Calculated properties

crystal; symmetry; system; theory; remark; result; lab value
Ba2ZrTiO6 (barium zirconium titanium oxide); Amm2; biaxially strained by +1% in the (001) plane; DFT (PBEsol); -; "maximum distance from O to its first-shell neighbors 2.133 Å; ε_⊥ (normal to the (001) plane) -0.651 %"; -
Al2CS; R3m; uniaxial [1-100] strain of +1%; GW (G₀W₀@PBEsol); -; calculated E_g 1.69 eV; -
alpha-magnesium dihydride; P42/mnm; -; DFT (PBEsol); -; "lattice constant a 4.476 Å; c 3.008 Å; crystallographic density D_x 1.450 g/cc; average nearest-neighbour interatomic distance 1.927 Å; shortest distance between magnesium and a neighbouring atom 1.927 Å"; a = 4.501, c = 3.01 Å (α, rutile), density 1.44 g/cm³
diamond-cubic Ge; Fd-3m; at 1.5 GPa; DFT-LDA; -; "lattice constant a 5.594 Å; crystallographic density D_x 5.511 g/cc; average nearest-neighbour interatomic distance 2.422 Å; shortest distance between germanium and a neighbouring atom 2.422 Å"; Ge (diamond, Fd-3m) at ambient pressure: a = 5.66 Å, density 5.35 g/cm³ (293 K)
NaYF2I2; R3m; -; PBE+D3(BJ); -; calculated E_g 0.60 eV; -
zinc-blende GaN; F-43m; +1.5% uniaxial strain along [001]; DFT-LDA; -; m_e* 0.14 m_e; unstrained GaN (zincblende, F-43m): electron mass 0.15 m_e (band edge)
AgCuCl2 (silver copper chloride); P3m1; -; GFN1-xTB (tight binding); -; calculated lowest direct bandgap 1.690 eV; -
ordered WSe0.5Te1.5; -; two-dimensional structure; DFT (PBEsol); doubtful; VBM depth below vacuum 4.95 eV; -
Cd5Pb3Te8 (cadmium lead telluride); Cm; -; PBE+D3; -; calculated E_g 0.85 eV; -
Ta3VS10 (tantalum vanadium sulfide); P4mm; at 4 GPa; SevenNet-0 (machine-learned potential); -; volume per atom 30.9 Å3/atom; -
Al3NPAs; P3m1; -; DFT (PBE); -; lowest ω_opt(Γ) (< 0 if imaginary) 79.35 cm⁻¹; -
RuCuAl4 intermetallic; P21/m; uniaxial [001] strain of -3%; PET-MAD-S 1.6 (machine-learned potential); -; "strain energy per atom 6.240 meV per atom; applied uniaxial stress (σ > 0 for tension) -3.747 GPa"; -